Simulation summary

[PBEsol] Na3LiB2F10 (space group C2/m) (remark: doubtful: the cell and its end members may not have kept one structure): energy of mixing from Li2BF5 and Na2BF5 in the I41/amd structure = -2.055 meV/atom
[r2SCAN] NaLiBF5 (space group C2/c, no. 15) (remark: doubtful: the cell and its end members may not have kept one structure): energy of mixing from Li2BF5 and Na2BF5 in the I41/amd structure = -0.830 meV/atom